Simulation summary

Calculations on CoV3Hf2 (R-3m) (P = 5 GPa) with DFT (PBEsol) yield a volume per atom of 14.6 Å³/atom.
Calculations on Mo3VSe8 (P-6m2) with HSE06+D3(BJ) yield a calculated Eg of 0.33 eV.
With DFT (PBEsol), we obtain for Hg3PbSeTe3 (Pmm2) (remark: without LO-TO splitting) an ω_max(Γ) of 143 cm-1.
With DFT (PBEsol), we obtain for In2ZnPdIr2Nb3 (Amm2) a volume per atom of 16.4 Å³/atom.
With hybrid DFT (HSE06), we obtain for PtFeBaP2 (F222) (uniaxial strain ∥ [110]: -4.5%) (remark: doubtful: it relaxed to a cell whose proportions differ from the given one's by over 8%) a calculated Eg of 0.00 eV.
With hybrid DFT (HSE06), we obtain for Pb2Cs2STe2 (C2/m) a calculated Eg of 1.40 eV.
Calculations on In5NSb4 (Cmmm) with MS-PBEl (remark: doubtful: it includes the strain energy of another functional's geometry) yield an enthalpy of formation of 0.28 eV/atom.
With TM, we obtain for BiSn2Au (R-3m) (remark: doubtful: it relaxed to a cell whose proportions differ from the given one's by over 8%) a DOS near EF (about ±0.2 eV) of 0.569 states/eV per atom and an average electron speed at the Fermi level of 9.079 10⁵ m/s.